First-principles data

When O3PbSn [P4/mbm] is calculated with LDA (remark: doubtful: it includes the strain energy of another functional's geometry), the formation energy from the elements is -1.7 eV per atom. We ran RPA@PBEsol on MnP-type SV (remark: doubtful: it includes the strain energy of another functional's geometry) and found that its formation energy from the elements is -1.1 eV per atom. As measured, SV (phase not stated) has a formation enthalpy of -45 kcal/mol (298 K). We ran BEEF-vdW on K2LaNb5O15 [P4/mbm] (-3.6% biaxial strain in the (001) plane) and found that its mh* (harmonic average over directions) is 3.216 m₀, its E_strain is 40.33 meV atom⁻¹ and its direction-averaged in-plane stress σip (positive for tension) is -13.22 GPa. We ran r2SCAN+D3(BJ) on Pt5S8Se2 [P-3m1] (at 1 GPa) and found that its volume per atom is 18 Å³ per atom. We ran r²SCAN on Co3IrMo4 [Pmm2] (at 2 GPa) and found that its volume per atom is 13 Å³ per atom. We ran HSE06+D3 on SSe3Si2 [C2/m] (C2/m order with 50% unlike pairs) and found that its calculated band-gap energy is 3.2 eV. We ran PBEsol on FeGeSm [P4/nmm] and found that its total magnetic moment per atom is 1.9 μ_B/atom. When HfO7Sr3Ti [I4mm] is calculated with PBEsol, the volume per atom is 14 Å³ per atom. We ran PBEsol on Co4NbRh [F-43m] (spins up-up-down-down) and found that its avg. NN distance rNN is 2.456 Å. We ran LDA on CdPb2S6Sn3 [C2/m] (remark: doubtful: the gap is so narrow that the bands may be inverted) and found that its CBM effective mass is 0.15 m₀. When Co5IrMo2 [Amm2] (+2.25% shear strain between [010] and [100]) is calculated with r²SCAN, the near-Fermi-level density of states (DOS, window half-width ≈ 0.2 eV) is 0.577 states/eV per atom, the spin polarisation in the vicinity of the Fermi level is 16.96 %, the largest on-site spin moment is 1.144 Bohr magnetons, the E_strain is 2.091 meV atom⁻¹ and the tangential stress is 2.459 GPa. When Ta3W13 [Amm2] (-1% uniaxial strain along [010]) is calculated with PBEsol, the near-Fermi-level density of states (DOS, window half-width ≈ 0.4 eV) is 0.406 states/eV per atom, the E_strain is 1.697 meV atom⁻¹ and the uniaxial stress (+ tensile, − compressive) is -3.406 GPa. We ran PBEsol on MoWRu2Ni4Si10 [C2] and found that its volume per atom is 14 Å³ per atom. We ran r2SCAN-L on AlC2Hf7N2 [Pmm2] (+3% biaxial strain in the (001) plane) and found that its near-Fermi-level density of states (DOS, window half-width ≈ 0.4 eV) is 0.495 states/eV per atom. We ran CHGNet 0.3.0 (machine-learned potential) on SnZrTi2O8 [P422] (remark: without LO-TO splitting) and found that its maximum zone-center phonon frequency (no LO-TO splitting) is 702 cm-1. When a sheet of Ga2TeSe is calculated with vdW-DF-cx (remark: doubtful), the IP is 5.4 eV. We ran DD-r2SCANH on AlInO3 [R3c] (-0.5% biaxial strain in the (0001) plane) and found that its calculated minimum direct band gap is 5.440 eV. We ran HSE06 on KSbSeTe [R3m] and found that its calculated minimum direct band gap is 1.811 eV. We ran PBEsol on MgPb3Se2Te2 [Cmmm] and found that its formation energy from the elements is -0.5 eV per atom. When Ca2O6PbTa [R3] is calculated with r²SCAN (remark: doubtful: the average over energy may be far from the value at the Fermi level itself, and can even change the other way), the near-Fermi-level density of states (DOS, window half-width ≈ 0.2 eV) is 0.353 states/eV per atom. We ran PBEsol on AlFe3 [I4/mmm] (-3% biaxial strain in the (001) plane) and found that its cell length a is 3.868 Å, its c is 12.14 Å, its mass per unit volume is 7.110 g/cc, its avg. NN distance rNN is 2.455 Å, its min. Al–1NN distance is 2.453 Å and its largest Al–ligand distance in the first coordination shell is 2.465 Å. Experimentally, unstrained AlFe3 (Fm-3m) has a density of 6.72 g/cm³. We ran MS2 on Pd5Ti3 [P4/mmm] (+1.2% uniaxial strain along [100]) and found that its near-Fermi-level density of states (DOS, window half-width ≈ 0.2 eV) is 0.626 states/eV per atom. We ran PET-MAD-S 1.6 (machine-learned potential) on FrLiHgSe2 [I-4m2] and found that its c44 is 14.32 GPa, its νH is 0.251, its speed of sound (longitudinal, polycrystalline) is 2.622 km s⁻¹, its polycrystalline transverse sound velocity is 1.511 km s⁻¹ and its Debye temperature derived from elastic moduli is 160.3 K. When ZrPd2NiSi4 [Pm] (+0.75% biaxial strain in the (100) plane) is calculated with PBEsol, the volume per atom is 15 Å³ per atom.